| compound | symmetry | theory | result |
|---|---|---|---|
| Ag2HgGeTe2S2 | C2 | r²SCAN+rVV10 | mean phonon frequency ⟨ω⟩ for Ag atoms 71 1/cm; mean phonon frequency ⟨ω⟩ for Hg atoms 55 1/cm; mean phonon frequency ⟨ω⟩ for Ge atoms 188 1/cm; mean phonon frequency ⟨ω⟩ for Te atoms 109 1/cm; mean phonon frequency ⟨ω⟩ for S atoms 242 1/cm |
| zirconium tungstate (ZrW2O8) | Pmn21 | r2SCAN | mean phonon frequency ⟨ω⟩ for Zr atoms 226 1/cm; mean phonon frequency ⟨ω⟩ for W atoms 202 1/cm; mean phonon frequency ⟨ω⟩ for O atoms 445 1/cm |
| zinc blende gallium arsenide | - | r2SCAN | mean phonon frequency ⟨ω⟩ for Ga atoms 176 1/cm; mean phonon frequency ⟨ω⟩ for As atoms 187 1/cm |
| Cs3P6N11 | P4132 | r2SCAN | mean phonon frequency ⟨ω⟩ for Cs atoms 70 1/cm; mean phonon frequency ⟨ω⟩ for P atoms 580 1/cm; mean phonon frequency ⟨ω⟩ for N atoms 654 1/cm |
| TiFeAl2 | F-43m | r2SCAN | mean phonon frequency ⟨ω⟩ for Ti atoms 247 1/cm; mean phonon frequency ⟨ω⟩ for Fe atoms 181 1/cm; mean phonon frequency ⟨ω⟩ for Al atoms 297 1/cm |
| SrBi2O6 | P-31m | r2SCAN | mean phonon frequency ⟨ω⟩ for Sr atoms 121 1/cm; mean phonon frequency ⟨ω⟩ for Bi atoms 152 1/cm; mean phonon frequency ⟨ω⟩ for O atoms 400 1/cm |
| Sc2GeTe4 | C2/m | r²SCAN+rVV10 | mean phonon frequency ⟨ω⟩ for Sc atoms 179 1/cm; mean phonon frequency ⟨ω⟩ for Ge atoms 89 1/cm; mean phonon frequency ⟨ω⟩ for Te atoms 97 1/cm |
| SrLaZnRuO6 | Pc | r2SCAN | mean phonon frequency ⟨ω⟩ for Sr atoms 139 1/cm; mean phonon frequency ⟨ω⟩ for La atoms 120 1/cm; mean phonon frequency ⟨ω⟩ for Zn atoms 177 1/cm; mean phonon frequency ⟨ω⟩ for Ru atoms 265 1/cm; mean phonon frequency ⟨ω⟩ for O atoms 390 1/cm |
| ScAs3O9 | Cc | r2SCAN | mean phonon frequency ⟨ω⟩ for Sc atoms 277 1/cm; mean phonon frequency ⟨ω⟩ for As atoms 325 1/cm; mean phonon frequency ⟨ω⟩ for O atoms 462 1/cm |
| double perovskite LiLa2NbO6 | - | r2SCAN | mean phonon frequency ⟨ω⟩ for Li atoms 304 1/cm; mean phonon frequency ⟨ω⟩ for La atoms 125 1/cm; mean phonon frequency ⟨ω⟩ for Nb atoms 252 1/cm; mean phonon frequency ⟨ω⟩ for O atoms 386 1/cm |
| Y2GaSbO7 | Imma | r2SCAN | mean phonon frequency ⟨ω⟩ for Y atoms 172 1/cm; mean phonon frequency ⟨ω⟩ for Ga atoms 226 1/cm; mean phonon frequency ⟨ω⟩ for Sb atoms 254 1/cm; mean phonon frequency ⟨ω⟩ for O atoms 450 1/cm |
| ScGaS3 | Pnma | r2SCAN | mean phonon frequency ⟨ω⟩ for Sc atoms 210 1/cm; mean phonon frequency ⟨ω⟩ for Ga atoms 180 1/cm; mean phonon frequency ⟨ω⟩ for S atoms 252 1/cm |
| BaPtF | R-3m | r2SCAN | mean phonon frequency ⟨ω⟩ for Ba atoms 94 1/cm; mean phonon frequency ⟨ω⟩ for Pt atoms 118 1/cm; mean phonon frequency ⟨ω⟩ for F atoms 195 1/cm |
| LaPtGe2 | Cmcm | r2SCAN | mean phonon frequency ⟨ω⟩ for La atoms 101 1/cm; mean phonon frequency ⟨ω⟩ for Pt atoms 108 1/cm; mean phonon frequency ⟨ω⟩ for Ge atoms 161 1/cm |
| Mo2TeSeS2 | P3m1 | r²SCAN+rVV10 | ⟨ωph⟩ 232 1/cm; Debye temp. (from avg. phonon frequency) 446 K; largest phonon band gap 12 1/cm; vibrational energy at 0 K 43.2 meV per atom; specific heat at constant volume at 298 K 0.288 J/g·K |
| sodium pyrosulfate (Na2S2O7) | P-1 | r2SCAN | mean phonon frequency ⟨ω⟩ for Na atoms 168 1/cm; mean phonon frequency ⟨ω⟩ for S atoms 670 1/cm; mean phonon frequency ⟨ω⟩ for O atoms 512 1/cm |
| NiPd3S4 | P42/m | r2SCAN | ⟨ωph⟩ 244 1/cm; Debye temp. (from avg. phonon frequency) 468 K; largest phonon band gap 78 1/cm; vibrational energy at 0 K 45.4 meV per atom; specific heat at constant volume at 298 K 0.345 J/g·K |
| Tl2SnF6 | P-3m1 | r2SCAN | mean phonon frequency ⟨ω⟩ for Tl atoms 42 1/cm; mean phonon frequency ⟨ω⟩ for Sn atoms 211 1/cm; mean phonon frequency ⟨ω⟩ for F atoms 261 1/cm |
| Pt2SeS | P-4m2 | r2SCAN | mean phonon frequency ⟨ω⟩ for Pt atoms 124 1/cm; mean phonon frequency ⟨ω⟩ for Se atoms 227 1/cm; mean phonon frequency ⟨ω⟩ for S atoms 352 1/cm |
| Sr2Bi2O5 | Pnma | r2SCAN | mean phonon frequency ⟨ω⟩ for Sr atoms 138 1/cm; mean phonon frequency ⟨ω⟩ for Bi atoms 114 1/cm; mean phonon frequency ⟨ω⟩ for O atoms 357 1/cm |
| strontium metavanadate (SrV2O6) | Pnma | r2SCAN | mean phonon frequency ⟨ω⟩ for Sr atoms 129 1/cm; mean phonon frequency ⟨ω⟩ for V atoms 376 1/cm; mean phonon frequency ⟨ω⟩ for O atoms 442 1/cm |
| CaZn2 | P63/mmc | r2SCAN | mean phonon frequency ⟨ω⟩ for Ca atoms 166 1/cm; mean phonon frequency ⟨ω⟩ for Zn atoms 113 1/cm |
| NiFeO(PO4) | Pnma | r²SCAN+U | mean phonon frequency ⟨ω⟩ for Ni atoms 218 1/cm; mean phonon frequency ⟨ω⟩ for Fe atoms 255 1/cm; mean phonon frequency ⟨ω⟩ for P atoms 648 1/cm; mean phonon frequency ⟨ω⟩ for O atoms 505 1/cm |
| super-Cmcm indium antimonide | - | r²SCAN+rVV10 | mean phonon frequency ⟨ω⟩ for In atoms 81 1/cm; mean phonon frequency ⟨ω⟩ for Sb atoms 92 1/cm |